Calculated properties

atomic N adsorbed on TiN(111), with a full layer of F in the places of the next N, surface coverage 1.08 /nm² by vdW-DF2 (remark: an idealized termination; a bond of the surface opens) -> shortest interfacial N-Ti bond, adsorbate N to substrate Ti 1.78 angstrom